First-principles data

Formula & Symmetry & System & observed & Method & Result \\
\hline
tetragonal ZnNi$_{9}$Ti$_{2}$ & P4/mmm & - & - & r2SCAN & spin polarization near the Fermi level -40.31 %; largest on-site spin moment 0.498 μ_B \\
ScCu5Sn2 & P4/mmm & Nb substituting for Sc, 1 in 4 & - & r2SCAN & lattice constant a 4.226 Å; c-axis lattice parameter 6.797 Å; average distance from the dopant site to its 14 nearest neighbors 2.927 Å; volumetric strain based on volume per atom -0.921 % \\
(010)-oriented orthorhombic magnesium orthogermanate surface & Pbam & 18.0 Å film & Mg2GeO4 (spinel, Fd-3m): optical gap 5.1 eV (film, spectroscopic ellipsometry) & HISS & theoretical band gap 6.20 eV \\
tetragonal ZnCdMgO$_{3}$ & P$\bar{4}$m2 & N$_\text{O}$ (next to 2 Cd and 2 Zn), 1 in 24 & - & r2SCAN & lattice constant a 3.321 Å; c-axis lattice parameter 14.33 Å; average distance from the dopant site to its 4 nearest neighbors 2.086 Å; volumetric strain based on volume per atom 0.123 % \\
monoclinic Si$_{5}$C & Cm & Sb$_\text{Si}$ (site 5 of 10), 3.33% Sb & - & r2SCAN & lattice constant a 11.82 Å; b-axis length 3.654 Å; c-axis lattice parameter 10.23 Å; average distance from the dopant site to its 3 nearest neighbors 2.370 Å; volumetric strain based on volume per atom 2.369 % \\
Bi2O2Se & I4/mmm & Te substituting for Se, 1 in 5 & - & r2SCAN & ΔE$_{sub}$ 0.59 eV \\
(010)-oriented orthorhombic TlRbCsSb surface & Imm2 & 6.2 Å film & - & r2SCAN+SOC & electron affinity (EA) 0.97 eV \\
rhombohedral Al$_{5}$GaPAs$_{5}$ & R3 & neutral v$_\text{Al}$ (site 3 of 3), 24-atom cell, from the pure elements & - & r2SCAN & E$_{form}$ 4.71 eV \\
orthorhombic Ga$_{3}$Cu$_{2}$Sc$_{3}$ & Cmcm & Sn$_\text{Ga}$ (10-fold site), 1 in 18 & - & r2SCAN & D(E) averaged from about 0.4 eV below to about 0.4 eV above E$_{F}$ 0.557 states/eV per atom \\
tetragonal Al$_{4}$AgAu$_{3}$La$_{2}$ & P$\bar{4}$m2 & - & - & PBEsol & theoretical band gap 0.00 eV \\
monoclinic digallium trisulfide & Cm & Ge$_\text{Ga}$ (site 4 of 4), 1 in 12 & - & mBEEF & net spin magnetization integrated over the cell 1 μ_B; largest on-site spin moment 0.200 μ_B \\
trigonal Al$_{7}$Ag$_{2}$ & P$\bar{3}$1m & - & - & r2SCAN & lattice constant a 5.003 Å; c-axis lattice parameter 6.743 Å; density 4.597 g/cm^3; mean nearest-neighbour distance 2.780 Å; separation of the closest pair of atoms 2.761 Å \\